- the reaction 3 Mo(C6H6)2(g) + 6 SiH2I2(g) → Mo3Si(s) + 6 C6H6(g) + SiI4(g) + 4 SiI2(g) + 6 H2(g): r²SCAN+rVV10//rev-vdW-DF2 (remark: this method missed its lab check, putting depositions too far uphill) electronic reaction energy 0.49 eV
- clean Ir(111), Br atom (bonded to Ti, and to Ir of the surface; one of 3 alike) of intact adsorbed TiBr4, adsorbate coverage of 0.98 per nm²: RPBE ΔSCF on r²SCAN+rVV10 geometries (remark: not checked against measurements) core-level Br 3d5/2 binding-energy shift (relative to Br bonded to Ti in gaseous TiBr4, after adding the adsorbate-free surface's work function) -1.92 eV
- SnO2(110) (rutile, fluorinated, F coverage 9.3 nm⁻²), ligand transfer F* + SiHCl(CH3)2 → Cl* + SiHF(CH3)2, which hands Cl to a top Sn atom (originally bonded to 5 O and 1 F), simulation cell with a 1.29 nm² cross-section parallel to the surface: r²SCAN+rVV10 (remark: not checked against measurements; sensitive to the slab's thickness) adsorption energy before reaction (negative if bound) -0.48 eV, reaction energy (from the separated reactants to the separated products) -0.62 eV, reaction energy (from the separated reactants to the adsorbed products, before desorption) -1.16 eV, desorption energy of the gaseous product 0.55 eV
- NH2/H-terminated AlN(10-10) (NH2 on every top Al, H on every top N) with 6.5 NH2 nm⁻² exchanged for Br, simulation cell with a 0.93 nm² cross-section parallel to the surface: HSE06//r²SCAN+rVV10 shift of the vacuum level from the unmodified surface (against the potential deep in the slab) 2.36 eV
- aqueous reaction with reactants S(O)2(OH)(OOH) and SiH(GeH3)3 and products H2SO4 and Si(OH)(GeH3)3, 1 mol dm⁻³ in pure water, undissociated forms, no explicit solvent: LC-ωPBE-D3(BJ)/SMD//B3LYP-D4 (remark: checked against only a few measurements) Gibbs energy of reaction at 25 °C -422.7 kJ/mol
- GaAs in F-43m, substitutional Al on the Ga site at the Ga-core 30° Shockley partial, Burgers vector 1/6⟨112⟩, line along ⟨110⟩, glide plane (111), core structure: glide set, with its core atoms paired along the line, one defect per 16.0 Å of line: HSE06 on r²SCAN geometries (remark: not checked against measurements) most stable charge state (at the core, Fermi level at mid-gap) 0.00 e, most stable charge state (in the bulk, Fermi level at mid-gap) 0.00 e
- NbC in Fm-3m, In_Nb: optB86b-vdW on r²SCAN geometries (remark: not checked against measurements) solution energy (against bulk In and bulk Nb) 5.13 eV
- bimolecular gas-phase exchange RuCl4 + SiH(CH3)3 → RuHCl3 + SiCl(CH3)3: transition-state theory with Eckart tunneling on PBE0-D3(BJ)//ωB97X-D3(BJ) (remark: not checked against measurements; a ground state's spin is unsure) log10 of the rate constant in cm³ molecule⁻¹ s⁻¹ (100 °C, high-pressure limit) -17.7, log10 of the rate constant in cm³ molecule⁻¹ s⁻¹ (200 °C, high-pressure limit) -17.0, log10 of the rate constant in cm³ molecule⁻¹ s⁻¹ (300 °C, high-pressure limit) -16.6, log10 of the rate constant in cm³ molecule⁻¹ s⁻¹ (400 °C, high-pressure limit) -16.3
- VSi2 in P6_222, bound F–vacancy pair, with the vacancy on the Si site,, F coordinated by 2 V and 4 Si, vacancy formation energy included, F from HF releasing H2, removed Si referenced to elemental Si: DFT (r2SCAN) (remark: not checked against measurements) solution energy (without zero-point energy) 3.34 eV, solution energy (with zero-point energy) 3.28 eV
- HfZrO4 in Pc, W on Hf's site next to a vacancy of O, polar orthorhombic phase, Hf and Zr in alternate (001) planes, charge +1, spin 1/2, on the O site with 2 Hf and 2 Zr at a mean 2.19 Å, about C1 symmetry, nucleus: O with 1 W at 2.14 Å, 2 Zr at 2.16 to 2.23 Å, 1 Hf at 2.17 Å and 1 O at 2.45 Å, 2.14 Å from the atom with the most spin: PBEsol on HSE06 geometries isotropic ¹⁷O hyperfine coupling a 1.66 MHz, axial ¹⁷O hyperfine coupling b (A∥ = a + 2b) -3.27 MHz, quadrupole coupling eQVzz/h of ¹⁷O -3.10 MHz, net spin on the atom (in its Voronoi cell) 0.036 electrons
- monoclinic HfO2 in P21/c, Nb on Hf's site next to Si on Hf's site, charge -2, spin 1/2, about C1 symmetry, nucleus: Hf with 7 O at 2.04 to 2.23 Å, 5.21 Å from the atom with the most spin: hybrid DFT (HSE06) (remark: hardly checked against measurements for such a metal; may be spin-contaminated; the isotropic part lacks core polarization) isotropic ¹⁷⁷Hf hyperfine coupling a -14.7 MHz, axial ¹⁷⁷Hf hyperfine coupling b (A∥ = a + 2b) -0.93 MHz
- gas-phase protolysis Ni(CH2CHCH2)Cp + CH3CH(CH3)OH → Ni(CH3CH(CH3)O)Cp + CH3CHCH2: transition-state theory with Eckart tunneling on r²SCAN-D4//ωB97X-D3(BJ) (remark: the same calculation in ωB97M-V missed its lab check on rates; needs a change of spin, so may be far slower; another path, which needs no crossing of spins, may set the rate) log10 of the rate constant in cm³ molecule⁻¹ s⁻¹ (100 °C, triplet path, high-pressure limit) -24.3, log10 of the rate constant in cm³ molecule⁻¹ s⁻¹ (200 °C, triplet path, high-pressure limit) -22.3, log10 of the rate constant in cm³ molecule⁻¹ s⁻¹ (300 °C, triplet path, high-pressure limit) -21.0, log10 of the rate constant in cm³ molecule⁻¹ s⁻¹ (400 °C, triplet path, high-pressure limit) -20.0
- acid dissociation [B(C6H5O2)(OH)2] ⇌ [B(C6H4O2)(OH)2]⁻ + H⁺ in water, ligand, in any protonation state: catecholate: ωB97M-V/SMD//B3LYP-D4 with no outer waters and a literature proton hydration energy (remark: this method missed its lab check; the method's mean absolute error on like measurements is 4.1 log units) pKa at 25 °C 1.4, standard Gibbs energy of reaction at 25 °C 8.2 kJ/mol
- amorphous indium gallium oxide with an atomic In:Ga ratio of 1:1, O atom (neighbours Ga at 1.86 Å (which has 3 O), In at 2.13 Å (6 O), In at 2.17 Å (6 O); 2.97 Å from the defect) at an O vacancy holding one H (charge 0; as H on metal; the missing O was bonded to 2 In and 1 Ga; nearest metals Ga at 2.0 Å, In at 2.0 Å, In at 2.1 Å, In at 3.7 Å and Ga at 3.7 Å): LAK on r²SCAN geometries (remark: a learned potential made the glass; it may ionize in a larger cell; this form is never the stable one in HSE06) net s spin on the atom (in its PAW sphere) 0.008 electrons, net p spin on the atom (in its PAW sphere) 0.040 electrons
- NaCl in Fm-3m, tensile axis ∥ [110], all other σij = 0: DFT (r2SCAN) (remark: on a k-mesh that may miss the band edges) calculated band gap (at 12.5% tensile strain) 5.36 eV, calculated band gap (at 15% tensile strain) 5.23 eV, calculated band gap (at 17.5% tensile strain) 5.11 eV, calculated band gap (at 18.1% tensile strain) 5.08 eV, calculated band gap (at 18.8% tensile strain) 5.06 eV, calculated band gap (at 20% tensile strain) 5.00 eV
- gas-phase oxidative addition Rh(MeCp) + CH4 → RhH(MeCp)(CH3): r²SCAN-D4//ωB97X-D3(BJ) (remark: the same calculation in ωB97M-V missed its lab check on activation energies; DFT didn't confirm the whole path) transition-state enthalpy at 298 K (relative to the separated reactants, triplet path, step 2 of 2) -23.6 kJ/mol
- the aqueous reaction H2O2 + Si(OH)3(SiH(SiH3)2) → H2O + Si(OH)3(OSiH(SiH3)2), undissociated molecules at 1 mol/L in pure water, no explicit solvent: LC-ωPBE-D3(BJ)/SMD//B3LYP-D4 (remark: checked against only a few measurements) Gibbs energy of reaction at 25 °C -509.3 kJ/mol
- amorphous In-Ga-Zn-O (In:Ga:Zn = 5:1:6), O atom (of those within 4 Å) whose 1s level changes most at an O vacancy (charge +2): r²SCAN with half a core hole (remark: such values missed their lab check; a learned potential made the glass; some sites aren't minima in HSE06; some sites include a lasting rearrangement of the glass) onset of the O K-edge absorption (where the cross-section reaches 0.25 Mb, with 1 eV broadening, calibrated to ZnO's measured peak, mean over the 5 sites where it's bonded to 1 In, 1 Ga and 2 Zn) 531.57 eV, onset of the O K-edge absorption (where the cross-section reaches 0.25 Mb, with 1 eV broadening, calibrated to ZnO's measured peak, mean over the 5 sites where it's bonded to 1 In and 3 Zn) 531.42 eV, centroid of the O K-edge absorption (over 528 to 548 eV, with 1 eV broadening, calibrated to ZnO's measured peak, mean over 28 sites) 538.48 eV, centroid of the O K-edge absorption (over 528 to 548 eV, with 1 eV broadening, calibrated to ZnO's measured peak, lowest of 28 sites) 537.78 eV, centroid of the O K-edge absorption (over 528 to 548 eV, with 1 eV broadening, calibrated to ZnO's measured peak, highest of 28 sites) 539.19 eV, scatter (1σ) of the centroid of the O K-edge absorption (over 28 sites) 0.31 eV
- clean Ti(0001), ordered monolayer of the amine C4H11N (R-NH2 → RNH2*, R = butyl), coverage 4.49 molecules nm⁻², 1 per surface cell: r²SCAN+rVV10 on rev-vdW-DF2 geometries (remark: not checked against measurements; r2SCAN+rVV10's magnetism here may be an artefact) work function of the uncoated surface 4.62 eV
- O_i in a-In-Ga-Zn-O (In:Ga:Zn = 2:3:1), site adopting a peroxide structure at charge 0, where one O sits 1.90 Å from Ga and 2.16 Å from In, and the other 1.94 Å from Ga and 2.18 Å from Zn: DFT (r2SCAN) (remark: a learned potential made the glass; not checked against measurements, and a related check on crystals missed; one site in one model; includes a lasting rearrangement of the glass) transition level above valence band (0/-2) 0.26 eV
- (0001) surface of β-Si3N4 bearing 6.0 NH2 and 6.0 NH per square nanometer, band of the scissor of CH2 bonded to C and Ru (mixed with the antisymmetric deformation of CH3 bonded to C; 2 modes per cell) at the reacting site after the step Ru(dmbd)(CO)3 → Ru(dmbd)(CO)2* + CO (dmbd = 2,3-dimethylbutadiene), cell covering 1.5 square nanometres: r²SCAN+rVV10 (remark: the product may have lower forms) share of the named motion in the band 62 %
- hydrolysis of the Si-Si bond in SiH(SiH3)2-SiH3 (a cluster model of silicon) in aqueous solution, no-adduct direct mechanism, +1 explicit H2O, neat water: DLPNO-CCSD(T)/CBS//B3LYP-D4 plus ωB97M-V/SMD solvation (remark: this method missed its lab check; a structure keeps a stray imaginary mode) Gibbs energy of the transition state relative to the separated reactants (Si-O forms, Si-Si breaks and H transfer, 25 °C) 177.9 kJ/mol
- Si4O5N2 on (001) silicon, O atom (bonded to 2 Si at 1.61 to 1.65 Å with an angle of 153°; 2.4 Å from the defect's centre; 0.3 Å into the amorphous Si4O5N2 from the interface) at interstitial H (charge -1; 1.0 Å into the Si from the interface) in a stack: r²SCAN ΔSCF on HSE06 geometries (remark: atoms' shifts narrowly missed their lab check; one small model of the interface; a bond of the stack has broken) core-level O 1s binding-energy shift (relative to the same atom without the defect) -0.42 eV
- amorphous In-Ga-Zn oxide (In:Ga:Zn = 3:2:1), Zn atom (bonded to 4 O at 1.93 to 2.02 Å) (the higher in coupling of 2 such), defect-free, quenched sample 7: r²SCAN with semicore states (remark: such values missed their lab check; a learned potential made the glass) quadrupole coupling C_Q of ⁶⁷Zn 25.8 MHz